First-principles data

crystal  system  functional  remark  result
attack of H3PO4 on Si(OH)3-OTi(OH)3 (a cluster representing titanium silicate) that breaks the Si–O bond in water  microsolvated by 3 extra waters, 1 mol/L etchant, associative route  PBE0-D3(BJ)/SMD//B3LYP-D4  this method missed its lab check; the metal has fewer neighbors than in many solids, so may react far more easily than its film; the metal may hold too few waters; forms with a further bridge, which can be much lower, were left out  log10(k_Eyring/s⁻¹) per bond at 25 °C with 1 mol/L etchant 1.4
the aqueous cleavage of the Ge-Si bond of GeH2(SiH3)-SiH3 (a cluster model of SiGe) by HF2⁻  2 further explicit waters, etchant at 1 mol/L, direct path with no adduct  LC-ωPBE-D3(BJ)/SMD//B3LYP-D4  this method missed its lab check; the change with temperature is unreliable; ωB97M-V's barriers for Ge and SiGe are far above those from measured etch rates  log10(k_Eyring/s⁻¹) per bond at 80 °C with 1 mol/L etchant -13.2
acid hydrolysis of the Si–O bond in the SiO2 cluster model SiF3-OSi(OH)3 by aqueous H3O⁺  no added explicit waters, c(etchant) = 1 mol dm⁻³, via an associative pathway  ωB97M-V/C-PCM//B3LYP-D4  this method missed its lab check; the change with temperature is unreliable; with so few waters the barrier may be far off  log10(k_Eyring/s⁻¹) per bond at 80 °C with 1 mol/L etchant -1.5; log10(k_Eyring/s⁻¹) per bond at 160 °C with 1 mol/L etchant 0.1
aqueous cleavage of the Si-C bond of Si(OH)2-CH2 in the ring Si(OH)2CH2(SiH2CH2) (a cluster model of SiC or SiCO) by acid hydrolysis with H3O⁺  extra explicit H2O: 3, etchant: 1 mol/L, pathway: direct, no adduct  DLPNO-CCSD(T)/CBS//B3LYP-D4 plus ωB97M-V/SMD solvation  this method missed its lab check; the change with temperature is unreliable; probably too high, as the hydronium must stay beside the bond  log10(k_Eyring/s⁻¹) per bond at 80 °C with 1 mol/L etchant -6.8; log10(k_Eyring/s⁻¹) per bond at 160 °C with 1 mol/L etchant -5.0
Si-H bond oxidation of Si(OH)3-H by H2O2/NH3 in water  nonconcerted oxidation, 3 additional explicit H₂O, 1 M preformed etchant complex  LC-ωPBE-D3(BJ)/SMD//B3LYP-D4  this method missed its lab check; the change with temperature is unreliable  log10 of the Eyring rate constant per bond (s⁻¹) at 80 °C and 1 M preassociated etchant -4.6
HF-induced Si–O bond scission in Si(CH3)(OH)2–OSiH3 (low-k OSG cluster model) in water  +1 explicit H2O, [etchant] = 1 M, associative route  PBE0-D3(BJ)/SMD//B3LYP-D4  this method missed its lab check; the change with temperature is unreliable  log10(k_Eyring/s⁻¹) per bond at 80 °C with 1 mol/L etchant -1.6
nucleophilic cleavage by F⁻ of the Si–N bond in the Si(NH2)3-NH2 cluster model of Si3N4 in aqueous media  microsolvated by 6 extra waters, 1 mol/L etchant, associative route  LC-ωPBE-D3(BJ)/SMD//B3LYP-D4  this method missed its lab check; the change with temperature is unreliable; ωB97M-V's Si-N barriers are far below those from measured etch rates  log10(k_Eyring/s⁻¹) per bond at 80 °C with 1 mol/L etchant 4.8
aqueous cleavage of the Si-H bond of Si-H at a corner of a ten-atom cage cut from silicon and capped with H, as on a (111) face (a cluster model of silicon) by water (helped by H3PO4)  microsolvated by 3 extra waters, 1 mol/L etchant, associative route  r2SCAN-D4/SMD//B3LYP-D4  this method missed its lab check; the change with temperature is unreliable  log10(k_Eyring/s⁻¹) per bond at 80 °C with 1 mol/L etchant -8.6; log10(k_Eyring/s⁻¹) per bond at 160 °C with 1 mol/L etchant -6.5